Calculated properties

otherwise hydrogen-covered (110) surface of silicon, reaction SiH2CH3* + H* → SiH2* + CH4(g) (elimination from an adsorbed fragment; the group's CH3 leaves with the other site's H) at two bonded surface atoms (Si-SiH2CH3 and Si-H), computational cell spanning 1.25 nm^2 / rev-vdW-DF2//r²SCAN+rVV10 (remark: not checked against measurements; the path's product lies well above the lowest) / reaction energy (to the adsorbed products, before desorption) 1.92 eV
W (110), bare, tetrakis(dimethylamido)hafnium adsorbed on a full inhibitor layer of butanethiol (bound by BuSH → C4H9* + S* + ½ H2; 2.7 per nm²), supercell area 1.48 nm², p_gas = 10 Pa / transition-state theory on rev-vdW-DF2//r²SCAN+rVV10 (remark: not checked against measurements; with estimated vibrations) / base-10 logarithm of the equilibrium fractional coverage of the intact adsorbate at 250 °C, without reactions -8.7
Mo(CO)6(ads) on Mo(111) / RPBE//rev-vdW-DF2 (remark: the same calculation in rev-vdW-DF2 missed its lab check on binding energies) / ΔG_ads (harmonic approximation, 200 °C, 10 Pa) -0.32 eV / ΔG_ads (harmonic approximation, 300 °C, 10 Pa) 0.01 eV / ΔG_ads (harmonic approximation, 400 °C, 10 Pa) 0.33 eV
F adatom on free-standing monolayer InSe / r²SCAN+rVV10 (remark: the same atoms are lower as another defect; not checked against measurements) / binding energy of the free neutral atom to the sheet (positive if bound) 2.27 eV